gaseous WCl5(OMe2), name: pentachloro(dimethyl ether)tungsten by ωB97M-V without VV10//ωB97X-D3(BJ) (remark: not checked against measurements) -> isotropic static electronic polarizability 22.6 Å³
alpha-tellurium dioxide (#92), Ta dopant on a Te site (Ta_Te) by r2SCAN meta-GGA -> tantalum Bader net charge at a total defect charge of +1 2.94 e, tantalum Bader net charge at a total defect charge of -1 3.00 e
C at the coherent interface of Rh(111) with Ru(0001), one solute atom per 0.75 nm², matched at 1:1 surface cells, rotated by 0°, Ru strained by -0.6% and -0.6% by RPBE (remark: the same calculation in r2SCAN missed its lab check; an idealized interface, with no sites tried inside the Ru; the conductor would break within itself first) -> effect of solute on work of separation, per solute atom, Rice-Wang (positive = cohesion-enhancing, negative = embrittling), Rh-side fracture surface carrying the solute -0.55 eV
cubic boron phosphide, N dopant on a P site (N_P), neutral, 1e20 defects/cm³ by r²SCAN + T-matrix and Boltzmann transport (remark: this method missed its lab check) -> κph at 300 K for a 20 nm phonon-boundary scattering length 30.2 W m⁻¹ K⁻¹, κph at 300 K for a 100 nm phonon-boundary scattering length 82.4 W m⁻¹ K⁻¹, κph at 300 K for a 1000 nm phonon-boundary scattering length 200 W m⁻¹ K⁻¹
gas-phase abstraction SiH(N(CH3)2)3 + H → Si(N(CH3)2)3 + H2 by ωB97M-V//ωB97X-D3(BJ) -> Eckart transmission coefficient for the highest-energy transition state at 100 °C 1.7, Eckart transmission coefficient for the highest-energy transition state at 200 °C 1.4, Eckart transmission coefficient for the highest-energy transition state at 300 °C 1.3, Eckart transmission coefficient for the highest-energy transition state at 400 °C 1.2
pristine (-111) facet of m-HfO2, surface Hf atom (bonded to 6 O, and to Cl of the adsorbate; 1.3 Å below the adsorbate-free surface's top heavy atom; one of 2 alike) beside intact adsorbed BCl3, coverage 0.76 per nm² by PBEsol ΔSCF on r²SCAN+rVV10 geometries (remark: its lab check passed, but had no case like this; its calibration, in a metal, may not carry over; less sure for a transition metal in a compound) -> Hf 4f7/2 binding energy (referenced to the vacuum level of the adsorbate-free surface, calibrated to one measured line) 21.34 eV
a-WO3 with 4.1 OH/nm² (W native oxide model), bis(2,4-dimethylpentadienyl)ruthenium adsorbed, 1.46 nm² cell by r²SCAN+rVV10 (remark: not checked against measurements; one patch of a glass that a learned potential made) -> energy of molecular adsorption, with negative values meaning bound -1.21 eV
gas-phase reaction BMe2(NEtMe) → BMe(NEtMe) + Me by a collision-limit estimate on PBE0-D3(BJ) (remark: not checked against measurements) -> upper limit of log10 k∞ (k∞ in s⁻¹) at 200 °C -26.6, upper limit of log10 k∞ (k∞ in s⁻¹) at 300 °C -18.7, upper limit of log10 k∞ (k∞ in s⁻¹) at 400 °C -13.1
NiAl (Pm-3m), Ga on Ni's site by r2SCAN meta-GGA (remark: not checked against measurements) -> E_f − E_f,min for Ga sites, Ni-rich limit bounded by zero native defect formation energy 2.42 eV, E_f − E_f,min for Ga sites, Al-rich limit bounded by zero native defect formation energy 0.37 eV, relative formation energy of Ga (most stable site = 0) at chemical potentials midway between the two limits 1.40 eV
an O vacancy near the interface of amorphous Al2O3 on β-Ga2O3(-201), 1.0 Å into the amorphous Al2O3 from interface 2, at a site bonded to 3 Al by TASK (remark: one site in one model; a lower structure may be missing; the same calculation in HSE06 missed its lab check) -> (+2/0) charge transition level above the VBM of β-Ga2O3 3.98 eV
HCN on Hf/N-terminated HfN(100) by optB88-vdW//rev-vdW-DF2 (remark: the same calculation in rev-vdW-DF2 missed its lab check on binding energies; the program warned about an electronic state) -> free energy of adsorption with harmonic vibrational contributions at 200 °C and 10 Pa -0.72 eV, free energy of adsorption with harmonic vibrational contributions at 300 °C and 10 Pa -0.47 eV, free energy of adsorption with harmonic vibrational contributions at 400 °C and 10 Pa -0.22 eV
amorphous multicomponent oxide with In, Ga and Zn cations in a mole ratio of 2:2:1, O atom (bonded to 3 In and 1 Ga; 3.06 Å from the defect) at interstitial H (charge -1; as a hydroxyl; nearest metals Zn at 2.4 Å, In at 2.7 Å, In at 2.8 Å, Ga at 2.9 Å and In at 3.1 Å) by LAK on r²SCAN geometries (remark: such values missed their lab check; a learned potential made the glass; metals trap two of the electrons, and in HSE06 such forms are almost never as stable as charge +1) -> ¹⁷O QCC (C_Q) -3.08 MHz
cleavage of the RuH–PF3 bond in gas-phase RuH(PF3) by PBE0-D3(BJ)//ωB97X-D3(BJ) (remark: not checked against measurements) -> BDE at 0 K 2.04 eV
gaseous IrCl3, name: iridium trichloride by binary-encounter-Bethe (BEB) theory on Hartree-Fock orbitals with an ωB97M-V threshold (remark: not checked against measurements; Hartree-Fock's electronic state may differ from DFT's) -> total electron impact ionisation cross-section at 10 eV 0.00516 Å², total electron impact ionisation cross-section at 12 eV 0.133 Å², total electron impact ionisation cross-section at 15 eV 1.31 Å², total electron impact ionisation cross-section at 20 eV 4.48 Å², total electron impact ionisation cross-section at 30 eV 8.90 Å², total electron impact ionisation cross-section at 50 eV 12.6 Å²
O-vacancy defect in a-In-Ga-Zn-O of metal composition In:Ga:Zn = 1:2:1 (atomic), mean over sites by HSE06 (relaxed in HSE06) (remark: a learned potential made the glass; not checked against measurements) -> minimum one-hop energy barrier for vacancy migration, charge +2 0.59 eV
nickel disilicide (NiSi2) (#225), freestanding [110]-oriented nanowire, 0.81 nm in diameter,, 15 atoms per repeat, as Ni5Si10, 300 K, current along the wire by RPBE on rescaled r²SCAN geometries (remark: not checked against measurements; run without spin, though it may be magnetic) -> ballistic-limit conductance (chemical potential shift Δμ = -0.2 eV) 3.00 G₀, ballistic-limit conductance (chemical potential shift Δμ = -0.1 eV) 3.03 G₀, ballistic-limit conductance (chemical potential shift Δμ = +0.1 eV) 5.43 G₀, ballistic-limit conductance (chemical potential shift Δμ = +0.2 eV) 4.96 G₀